Calculated properties

Compound	Symmetry	System	Method	Result
rhombohedral CuInPd$_2$Sc$_4$	R$\bar{3}$m	Sc$_{\mathrm{Cu}}^{0}$ center, 32-atom simulation cell	r2SCAN+SOC	density of states within about 0.4 eV of the Fermi level 0.783 states/eV per atom
triclinic Ge$_3$NiPd$_4$Pt	P1	V$_{\mathrm{Ge}}^{0}$ center (site 1 of 3), 27-atom cell, μ$_i$ = μ$_i$(pure element)	DFT (PBEsol)	formation energy 2.7 eV
trigonal C$_2$ScSe$_2$Y$_3$	P3m1	-	DFT (PBEsol)	bulk modulus 109 GPa
cubic CoMnRhSi	F$\bar{4}$3m	-	PBEsol+DMFT	largest lasting moment of a d shell in the paramagnet 3.584 μB; largest instantaneous moment of a d shell 3.733 μB
tetragonal HfPd$_2$Ti$_3$ (110) surface	P4mm	film 8.8 angstroms in thickness	TM	work function 4.1 eV
trigonal NiPW	P31m	S$_{\mathrm{P}}$ center (3-fold site), 1 out of 9	TM	density of states within about 0.4 eV of the Fermi level 0.599 states/eV per atom
cubic AgAuMg$_2$ (110) surface	Fm$\bar{3}$m	film 9.2 angstroms in thickness	r2SCAN+SOC	calculated band gap 0.0 eV
orthorhombic BaGeNi	Pnma	In$_{\mathrm{Ge}}$ center, 1 out of 8	r2SCAN meta-GGA	lattice constant a 5.994 Å; lattice constant b 4.221 Å; lattice constant c 12.16 Å; mean distance from the doped site to its 3 nearest neighbours 2.512 Å; change in volume per atom 1.617 %
monoclinic Ge$_5$Nb$_2$SiW	C2	-	PET-OMAD-S (machine-learned potential)	formation energy -0.3 eV/atom
MgSiO3 post-perovskite	Cmcm	Cr substituting for Si, 25% Cr	r2SCAN+SOC	net spin moment of the cell 2 μB; largest spin moment on one atom 2.046 μB; largest orbital moment on one atom, in size 0.036 μB
Ba2Mg6In	C2/m	Sr substituting for Ba, 1 in 8	SevenNet-l3i5 (machine-learned potential)	substitution energy 0.1 eV
hexagonal La$_3$PtRh$_2$Sn$_3$	P$\bar{6}$2m	-	DFT (PBEsol)	lowest optical phonon at the zone centre (negative if imaginary) 73.92 cm⁻¹